Calculated properties

compound, symmetry, functional, result
AlRh3Sc2, P4/mmm, r2SCAN, "abs. cross section per particle volume (small sphere in water, 400–700 nm) 20 μm²/μm³; abs. cross section per particle volume (small sphere in water, 700–1350 nm) 6.2 μm²/μm³"
ZnRh2Hf, Fm-3m, r2SCAN, modulus of elasticity in shear 83.1 GPa; Young's modulus E 219 GPa; Poisson's ratio 0.32; crystallographic density D_x 12.4 g/cm³; K 201 GPa; A_U 0.18